formation of CuHBrCl from CuCl and HBr by gas-phase oxidative addition by CCSD(T)//ωB97X-D3(BJ) (remark: the same calculation in ωB97M-V missed its lab check on transition metals' reaction enthalpies; a large T1 diagnostic; a species has a lower, rearranged form; a species is a high-lying triplet, not what would really form) → H(products) − H(reactants) at 298 K 172.2 kJ/mol
4H-silicon carbide (P63mc, #186), magnesium-for-silicon substitution paired with a carbon interstitial, 4H polytype, charge -1, spin 1/2, on the quasi-cubic site of Si, about Cs symmetry, nucleus: C with 3 Si at 1.82 Å and 1 Mg at 2.05 Å, 2.95 Å from the atom with the most spin, mean of 2 alike by r2SCAN on HSE06 geometries → site spin magnetisation (Voronoi-cell integration) 0.012 electrons
the reaction Al(C2H5)2(dmap)* → Al(C2H5)(dmap)* + C2H5* on Al/Cu-terminated η2-CuAl(001) (axes b < c < a), dmap: 1-dimethylamino-2-propoxide by r2SCAN+rVV10//rev-vdW-DF2 (remark: the same calculation in rev-vdW-DF2 missed its lab check; the barrier may be too low, as DFT didn't follow the whole path; the barrier may be far too high, as the path may not begin at the reactant's lowest pose) → transition-state energy relative to the adsorbed reactant 0.62 eV, ETS − E(gas-phase reactant) -1.75 eV
five-coordinate site of ScF3(100), ligand transfer F* + AlCl(CH3)2 → CH3* + AlFCl(CH3), which hands CH3 to a top Sc atom (originally bonded to 5 F; already with 1 CH3 in place of as many F), 1.62 nm² cell by ωB97M-V//r2SCAN+rVV10 (remark: r2SCAN+rVV10 missed its lab check on barriers; a higher saddle may lie on the way; a lower path may exist; other bonds change too; the product has a lower form) → overall barrier including desorption (largest rise from any state to a later one) 4.20 eV
GaP (gallium phosphide), cadmium-for-gallium substitution paired with a phosphorus-site vacancy, charge +1, spin 1/2, about Cs symmetry, nucleus: Cd with 3 P at 2.49 Å, part of the defect, 3.96 Å from the atom with the most spin by r2SCAN on HSE06 geometries (remark: this charge is never the stable one; the isotropic part lacks core polarization) → ¹¹¹Cd isotropic hyperfine coupling constant -52.7 MHz, axial hyperfine parameter b of ¹¹¹Cd (defined by A∥ = a + 2b) -26.1 MHz
bare Al(111), ordered monolayer of the phosphonic acid C7H9O3P (R-PO(OH)2 → RPO3H* + ½ H2, R = benzyl), 4.15 molecules per nm², 2 per cell by rev-vdW-DF2 (remark: this kind of calculation missed its lab check; such changes were mostly too negative; a thicker slab binds a little more weakly) → work function shift relative to the uncoated surface -1.61 eV
N on O's site with added H near the interface of amorphous SiO2 on amorphous InGaZnO4, 3.0 Å into the amorphous InGaZnO4 from interface 1 by HSE06 (remark: one site in one model; the passivant doesn't stay bonded at the defect) → total spin moment in charge state +2 0.00 μB
monoclinic zirconia (P21/c, #14), chlorine-for-oxygen substitution paired with an interstitial fluorine atom, charge -1, spin 1/2, on the O site with 3 Zr at a mean 2.09 Å, about C1 symmetry, nucleus: Zr with 6 O at 2.12 to 2.30 Å and 1 Cl at 2.48 Å, with the most spin by HSE06 (remark: hardly checked against measurements for such a metal; much of the isotropic part may be the PAW potential's error; the isotropic part is numerically unsure by about 3 MHz; the orbital term is left out, and may be large; the isotropic part lacks core polarization) → ⁹¹Zr isotropic hyperfine coupling constant 74.6 MHz
In-Ga-Zn oxide (amorphous, 2:1:3 metal atomic ratio), Zn atom (bonded to 4 O; 3.69 Å from the defect) at an O vacancy holding two H (charge +2; as one H on metal and a hydroxyl; the missing O was bonded to 4 In; nearest metals In at 2.2 Å, In at 2.2 Å, In at 2.5 Å, Zn at 3.0 Å and In at 3.1 Å) by r²SCAN (remark: not checked against measurements; a learned potential made the glass; includes a lasting rearrangement of the glass; without the cell's charged background, about 0.2 eV higher per unit of positive charge; with the core hole its sign may differ) → initial-state Zn 1s core-level shift (CLS) from the mean Zn binding energy in the defect-free film 0.05 eV, initial-state Zn 1s core-level shift (CLS) from the same atom's binding energy in the pristine structure 0.09 eV
homogeneous gas-phase protolytic reaction between GaF3 and CH3CH2OH producing Ga(CH3CH2O)F2 and HF by CCSD(T)//ωB97X-D3(BJ) → H(products) − H(reactants) at 298 K 9.4 kJ/mol
NaCl-type MgO–ZnO superlattice with (111) orientation, 3 and 1 cation planes in turn, stress-free, space group R-3m, pseudocubic axes a ≤ b ≤ c, single domain at 0 K and fixed strain by PBEsol (remark: not checked against measurements; r2SCAN+rVV10 misses the rise in permittivity seen in real (Be,Mg)O films) → εr (E ⊥ layers, between ±1 MV/cm) 12.0, out-of-plane polarisation induced by a field of 1 MV/cm 0.97 μC/cm², capacitive energy density with an electric field of 1 MV/cm across the layers 0.49 J/cm³
amorphous In-Ga oxide (In:Ga = 2:1), In atom (neighbours O at 2.05, 2.08, 2.16, 2.22 and 2.24 Å; nearest metal Ga at 3.12 Å), defect-free, quenched sample 5 by r²SCAN (remark: not checked against measurements; a learned potential made the glass) → initial-state In 1s core-level shift (CLS) from the mean In binding energy in the defect-free film 0.23 eV
gaseous WO(CH3S)Cl3 by ωB97X-D3(BJ) → dipole moment 3.68 D
otherwise clean GaN(10-10), reaction In(CH3)2* + H* → InCH3* + CH4(g) (elimination from an adsorbed fragment; the group's CH3 leaves with the other site's H) at two bonded surface atoms (Ga-H and N-In(CH3)2), 1.32 nm² cell by r2SCAN+rVV10 (remark: the surface rearranged as it relaxed) → ZPE correction to the barrier -0.07 eV, difference in zero-point energy between the separated products and the reactant state (products minus reactant) 0.04 eV
reactant complex of the gas-phase oxygen transfer IrCl(CO)2 + N2O → IrOCl(CO)2 + N2, singlet by ωB97X-D3(BJ) → nitrogen–oxygen distance for the bond that the reaction cleaves 1.20 angstrom, N-O Mayer bond order (bond broken by the reaction) 1.45, separation of the iridium and oxygen atoms between which the reaction forms a bond 2.25 angstrom, Mayer bond order of the Ir–O bond formed in the reaction 0.20
amorphous Ga-Zn oxide (Ga:Zn = 1:2), Ga atom (bonded to 4 O at 1.84 to 1.91 Å), defect-free, quenched sample 5 by r2SCAN with semicore states (remark: such values missed their lab check; a learned potential made the glass; the sign means little, as η is near 1) → quadrupole interaction constant C_Q of the ⁷¹Ga nucleus 16.5 MHz